Computed values

Task: estimate the HSE06 result for a neutral titanium vacancy defect ($\mathrm{v_{Ti}}$) (site 1 of 2) in tetragonal ordered TiPtGe$_{0.5}$Si$_{0.5}$ (space group No. 115) (under -0.75% of biaxial strain in the (001) plane, 48-atom cell) (remark: doubtful).
Answer: net spin moment of the cell 2 μB

Q: What does PBEsol give for Zn substituting for In in InAlO3 (space group R32) (1 in 8) (remark: doubtful)?
A: The net spin moment of the cell is 0.427 μB and the largest spin moment on one atom is 0.039 μB.

Task: estimate the AM05 result for W substituting for Nb in rhombohedral KNbO3 (space group R3m) (25% W) (remark: doubtful).
Answer: net spin moment of the cell 0.247 μB and largest spin moment on one atom 0.073 μB

Q: What does PBEsol give for substitutional tellurium on the bromine site ($\mathrm{Te_{Br}}$) in monoclinic BrCl$_2$Li$_3$ (space group No. 12) (1 in 5) (remark: doubtful: it relaxed to a cell whose proportions differ from the given one's by over 8%)?
A: The net spin moment of the cell is 1 μB and the largest spin moment on one atom is 0.316 μB.

Q: What does LDA+U give for substitutional manganese on the silver site ($\mathrm{Mn_{Ag}}$) in tetragonal AgGa$_2$LiTe$_4$ (space group No. 82) (1 in 4) (remark: doubtful: the moment doesn't fit the electron count, so bands are partly filled on this k-mesh)?
A: The net spin moment of the cell is 4.248 μB and the largest spin moment on one atom is 4.374 μB.

Task: estimate the PBEsol result for neutral antisite sulfur on the lead sublattice ($\mathrm{S_{Pb}}$) in rock salt PbS (32-atom cell) (remark: doubtful).
Answer: net spin moment of the cell 1.921 μB

Q: What does PW91 give for a neutral Ge vacancy in alpha-quartz GeO2 (space group P3221) (27-atom cell)?
A: The net spin moment of the cell is 4 μB and the largest spin moment on one atom is 0.826 μB.

Task: estimate the PBEsol result for a neutral Al vacancy (site 4 of 4) in Ga4Al4P3As5 (space group Pm) (32-atom cell) (remark: doubtful: the moment doesn't fit the electron count, so bands are partly filled on this k-mesh).
Answer: net spin moment of the cell 0.757 μB and largest spin moment on one atom 0.159 μB

Task: estimate the PBE result for N substituting for O (next to 3 Al) in ScIn2AlO6 (space group P-6m2) (1 in 18).
Answer: net spin moment of the cell 1 μB and largest spin moment on one atom 0.607 μB

Task: estimate the PBEsol result for substitutional nitrogen on the oxygen site ($\mathrm{N_{O}}$) in rhombohedral Li$_2$O (space group No. 166) (under +2% of biaxial strain in the (111) plane, 12.5% N).
Answer: net spin moment of the cell 1 μB and largest spin moment on one atom 0.616 μB

Task: estimate the LDA result for a neutral hydrogen interstitial ($\mathrm{H_{i}}$) in diamond-cubic Ge (space group No. 227) (32-atom cell) (remark: doubtful).
Answer: net spin moment of the cell 0.164 μB and largest spin moment on one atom 0.017 μB

Q: What does PBE give for a neutral indium vacancy defect ($\mathrm{v_{In}}$) (next to 1 N) in monoclinic In$_6$NP$_5$ (space group No. 3) (24-atom cell) (remark: doubtful)?
A: The net spin moment of the cell is 0.996 μB.

Q: What does r2SCAN0 give for substitutional silver on the cadmium site ($\mathrm{Ag_{Cd}}$) in wurtzite CdO (space group No. 186) (under -1% of biaxial strain in the (0001) plane, 5.56% Ag)?
A: The net spin moment of the cell is 3 μB and the largest spin moment on one atom is 0.454 μB.

Q: What does PBE+D3(BJ) give for substitutional selenium on the iodine site ($\mathrm{Se_{I}}$) (6-fold site) in rhombohedral F$_2$I$_2$KY (space group No. 160) (1 in 8) (remark: doubtful: the moment doesn't fit the electron count, so bands are partly filled on this k-mesh)?
A: The net spin moment of the cell is 0.556 μB and the largest spin moment on one atom is 0.121 μB.

Q: What does PBEsol give for a neutral oxygen self-interstitial ($\mathrm{O_{i}}$) in orthorhombic ordered Zr$_{0.5}$Ti$_{0.5}$O$_2$ (space group No. 51) (48-atom cell)?
A: The net spin moment of the cell is 2 μB and the largest spin moment on one atom is 1.067 μB.

Q: What does r2SCAN give for a neutral As vacancy (site 3 of 3) in Al7P4As3 (space group R3m) (42-atom cell) (remark: doubtful)?
A: The net spin moment of the cell is 0.111 μB and the largest spin moment on one atom is 0.010 μB.

Q: What does HSE06 give for Nb substituting for Ti in a sheet of Ti3SnS8 (1 in 9)?
A: The net spin moment of the cell is 0.996 μB and the largest spin moment on one atom is 0.215 μB.

Q: What does vdW-DF-cx give for a neutral fluorine self-interstitial ($\mathrm{F_{i}}$) in rock salt CsF (32-atom cell)?
A: The net spin moment of the cell is 0.997 μB and the largest spin moment on one atom is 0.256 μB.

Q: What does PBEsol give for a neutral zinc vacancy defect ($\mathrm{v_{Zn}}$) (site 1 of 4) in trigonal CdMgO$_6$Zn$_4$ (space group No. 156) (36-atom cell) (remark: doubtful: the moment doesn't fit the electron count, so bands are partly filled on this k-mesh)?
A: The net spin moment of the cell is 1.692 μB and the largest spin moment on one atom is 0.301 μB.

Q: What does PBE give for substitutional palladium on the copper site ($\mathrm{Pd_{Cu}}$) in stannite-type CdCu$_2$SnTe$_4$ (1 in 8) (remark: doubtful)?
A: The net spin moment of the cell is 0.000 μB and the largest spin moment on one atom is 0.000 μB.

Q: What does PBEsol give for the neutral cobalt vacancy (V_Co) in O3-LCO (supercell size: 28 atoms)?
A: The net spin moment of the cell is 3 μB and the largest spin moment on one atom is 0.341 μB.

Q: What does PBE+D3 give for substitutional carbon on the nitrogen site ($\mathrm{C_{N}}$) (next to 4 Ge) in rhombohedral ordered Sn$_{0.5}$Ge$_{2.5}$N$_4$ (space group No. 166) (1 in 16) (remark: doubtful)?
A: The net spin moment of the cell is 0.375 μB and the largest spin moment on one atom is 0.213 μB.

Q: What does LDA give for P substituting for S in wurtzite CdS (space group P63mc) (under +0.75% of biaxial strain in the (0001) plane, 1 in 18) (remark: doubtful: the moment doesn't fit the electron count, so bands are partly filled on this k-mesh)?
A: The net spin moment of the cell is 0.526 μB and the largest spin moment on one atom is 0.188 μB.

Q: What does PBEsol give for Al substituting for Si (site 1 of 2) in MgSiO3 (space group Imm2) (1 in 6) (remark: doubtful)?
A: The net spin moment of the cell is 0.003 μB and the largest spin moment on one atom is 0.000 μB.

Q: What does PBE give for substitutional mercury on the aluminum site ($\mathrm{Hg_{Al}}$) in rhombohedral ordered InGa$_{0.5}$Al$_{0.5}$O$_3$ (space group No. 146) (1 in 4)?
A: The net spin moment of the cell is 0.999 μB and the largest spin moment on one atom is 0.121 μB.

Q: What does LDA give for V substituting for Ti in MgTiN2 (space group Pnma) (12.5% V) (remark: doubtful: the moment doesn't fit the electron count, so bands are partly filled on this k-mesh)?
A: The net spin moment of the cell is 0.767 μB and the largest spin moment on one atom is 0.609 μB.

Task: estimate the WC result for substitutional antimony on the germanium site ($\mathrm{Sb_{Ge}}$) in tetragonal CGeS$_4$ (space group No. 82) (1 in 5).
Answer: net spin moment of the cell 1 μB and largest spin moment on one atom 0.109 μB

Q: What does PBEsol give for a neutral oxygen vacancy defect ($\mathrm{v_{O}}$) in rhombohedral NiO (space group No. 166) (28-atom cell)?
A: The net spin moment of the cell is 0.000 μB and the largest spin moment on one atom is 1.254 μB.

Task: estimate the PBE+D3(BJ) result for a neutral silicon vacancy defect ($\mathrm{v_{Si}}$) in β-N$_4$Si$_3$ (28-atom cell).
Answer: net spin moment of the cell 4 μB and largest spin moment on one atom 0.995 μB

Q: What does PBE give for neutral antisite arsenic on the gallium sublattice ($\mathrm{As_{Ga}}$) in zinc blende AsGa (space group No. 216) (54-atom cell) (remark: doubtful)?
A: The net spin moment of the cell is 0.250 μB and the largest spin moment on one atom is 0.023 μB.

Q: What does LDA give for a neutral Si vacancy in ZrSiC2 (space group R3m) (28-atom cell)?
A: The net spin moment of the cell is 0.014 μB and the largest spin moment on one atom is 0.002 μB.

Q: What does PBE0 give for substitutional aluminum on the germanium site ($\mathrm{Al_{Ge}}$) in tetragonal ordered Sn$_{0.5}$Ge$_{0.5}$S$_2$ (space group No. 88) (1 in 10) (remark: doubtful)?
A: The net spin moment of the cell is 1 μB.